Computed values

| Crystal | Space group | System | Theory | Remark | Result |
|---|---|---|---|---|---|
| reaction Si2H6* → SiH3SiH2* + H* on Si-terminated MnP-type RhSi(011) (axes b < a < c) precovered with 4.4 CH2CHCH2 per nm² | - | surface cell area 1.58 nm² | r2SCAN+rVV10//rev-vdW-DF2 | the same calculation in rev-vdW-DF2 missed its lab check on clean surfaces' barriers; the layer rearranges into a higher form than its reference, and a lower one may exist; the barrier may be too high, as the path starts above the reactants' lowest state; the saddle is mainly another motion than the bond's breaking | activation energy of the reverse reaction from the separately adsorbed products 2.29 eV |
| Cl_1 on Ir(110) | - | - | transition-state theory on PBEsol | the same calculation in r2SCAN+rVV10 missed its lab check on barriers; a lower route may have been missed | per-path rate constant for hopping in the lowest-barrier direction at 25 °C 3.3e+06 s⁻¹; per-path rate constant for hopping in the lowest-barrier direction at 100 °C 6.7e+07 s⁻¹; per-path rate constant for hopping in the lowest-barrier direction at 250 °C 2e+09 s⁻¹; per-path rate constant for hopping in the lowest-barrier direction at 400 °C 1.3e+10 s⁻¹ |
| θ-Al2O3 | C2/m | vacancy of Al, on the Al site with 4 O neighbours at a mean 1.77 Å, net spin 2 μB at charge -1 and 1 μB at charge -2, in a metastable form at charge -1 | HSE06 + one-dimensional multiphonon theory | from an extrapolated curve; near or past the s-wave limit, so it only shows fast capture; depends on where the coupling is taken; such values missed their lab check badly, and real capture can be far faster | direct non-radiative multiphonon capture cross-section for holes at 300 K, defect initially in charge state -2 7.8e-13 cm²; direct non-radiative multiphonon capture cross-section for holes at 150 K, defect initially in charge state -2 1.5e-12 cm²; direct non-radiative multiphonon capture cross-section for holes at 450 K, defect initially in charge state -2 5.9e-13 cm²; hole capture coefficient C_p at 300 K by direct multiphonon capture, initial charge state -2 3.6e-06 cm³/s; E_a(σ_p) near 300 K, q = -2 before capture -0.02 eV |
| Sn–O bond cleavage in Sn(OH)3-OSn(OH)3 (a cluster model of SnO2) by H3PO4 in aqueous solution | - | extra explicit waters: 4, etchant: 1 M, path: new group binds to the metal first | ωB97M-V/SMD//B3LYP-D4 | this method missed its lab check; rough, as its top isn't a saddle; the metal has fewer neighbors than in many solids, so may react far more easily than its film; the metal may hold too few waters; ωB97M-V's barriers on metals are below measured ones; forms with a further bridge, which can be much lower, were left out | ΔG‡ component at 25 °C from the electronic energy in vacuum 138.1 kJ mol⁻¹; implicit solvation contribution to the free energy barrier at 25 °C -77.0 kJ mol⁻¹; ZPE part of the Gibbs barrier (25 °C) -12.5 kJ mol⁻¹; ΔH‡_thermal (25 °C, excl. ZPE) 2.1 kJ mol⁻¹; -TΔS term in the Gibbs free energy barrier at 25 °C -6.0 kJ mol⁻¹ |
| β-Ga2O3 | No. 12 | pair made of Ga-site Zr and Ga-site Be, charge 0, at a 4-fold site of Ga and a 6-fold site of Ga, C1 symmetry, atom: the defect's Be, with 4 O as neighbours | HSE06 at r2SCAN's lattice | - | Einstein frequency along the stiffest axis (all other atoms fixed) 700 1/cm |
| amorphous multicomponent oxide with In, Ga and Zn cations in a mole ratio of 2:1:3 | - | Ga atom (bonded to 5 O; 3.39 Å from the defect) at an O vacancy (charge +2; the missing O was bonded to 3 In and 1 Zn; nearest metals In at 2.3 Å, In at 2.3 Å, In at 2.4 Å, Zn at 2.8 Å and Zn at 3.3 Å) | LAK on r2SCAN geometries | such values missed their lab check; a learned potential made the glass | NQCC C_Q for Ga-71 9.0 MHz |
| ZB GaAs | - | Ga-site Ag, total spin moment of 2 μB in the 0 charge state and 1 μB in the -1 charge state | HISS | such values missed their lab check | vertical photoluminescence energy for electron capture at charge 0 1.21 eV; vertical defect-to-conduction-band transition energy, initial charge -1 1.46 eV; vertical emission energy for radiative capture of a hole by the defect in charge state -1 0.26 eV; vertical photoionisation energy for hole release from charge state 0 0.51 eV |
| α-quartz SiO2(10-10) with 7.6 vicinal silanols per nm² | - | ordered monolayer of the silanetriol C12H28O3Si (O-H* + R-Si(OH)3 → O-Si(OH)2R* + H2O, R = dodecyl), 3.82 × 10¹⁴ molecules/cm², 1 per cell | rev-vdW-DF2 | this kind of calculation missed its lab check; such changes were mostly too negative; the silanes aren't cross-linked | work function shift ΔΦ on coating (vacuum-level step, excluding band bending) -0.20 eV |
| beta-Si3N4 | P63/m | Ir on Si's site, charge +1, no free-carrier scattering, 1e20 defects/cm³, averaged over directions | HSE06 (partly with r2SCAN force constants) + T-matrix and Boltzmann transport | the same calculation in r2SCAN missed its lab check on dopants that give free carriers; the defect's scattering is probably a little low; this method makes the pure crystal's conductivity far too high | added lattice thermal resistivity Δ(1/κ_L) at 300 K 14 m K/kW |
| amorphous In-Zn oxide (In:Zn = 1:1) | - | O atom (bonded to 4 In; to 3 In without the defect; 3.09 Å from the defect) at interstitial H (charge -1; as H on metal; nearest metals Zn at 1.7 Å, In at 1.9 Å, Zn at 2.9 Å, Zn at 3.3 Å and Zn at 3.4 Å) | HSE06 on r2SCAN geometries | such values missed their lab check; a learned potential made the glass; usually not the lowest form at this charge; includes a lasting rearrangement of the glass | ¹⁷O quadrupolar coupling constant C_Q 2.70 MHz |
| H/Ge(111) at a coverage of one H on every top-layer Ge atom | - | etch step (*Ge)SiF3 + HF(g) + H2O(g) → *GeH + H2O(g) + SiF4(g) (HF breaking the last Si-Ge back bond, with H2O as the proton's relay), 1.25 nm² surface cell | r2SCAN+rVV10 | other bonds change too | newly formed Ge–H bond distance in the product state 1.54 Å |
| reaction SiF3(SiF3) + H2O → SiHF3 + SiF3(OH) in aqueous solution | - | 1 mol dm⁻³ in pure water, undissociated forms, no explicit solvent | ωB97M-V/SMD//B3LYP-D4 | checked against only a few measurements | G(products) − G(reactants) at 25 °C -155.3 kJ mol⁻¹; reaction electronic energy -138.2 kJ mol⁻¹ |